formula; space group; functional; result
TlCu3Co4O12; Im-3; r²SCAN+U; effective mass of electrons 2.80 m_e
ThPt2Si2; P4/nmm; r2SCAN; "number of electrons in occupied 3p states per Si atom 2.8; occupied Si 3p band center relative to the Fermi level -4.18 eV"
Ca5CrN5; C2/m; r2SCAN; "closest Cr–N contact distance 1.72 Å; closest Ca–N contact distance 2.33 Å"
Eu2IrH5; I4mm; r2SCAN; "density-of-states mass of conduction electrons 0.75 m_e; effective conduction band density of states (300 K) 1.6e+19 per cm³; CB1–CB2 separation within the CBM spin channel 0.37 eV; separation between the spin-up and spin-down conduction band minima 0.14 eV; effective mass of a hole (m*h) 43 m_e; mh* (DOS) 33 m_e"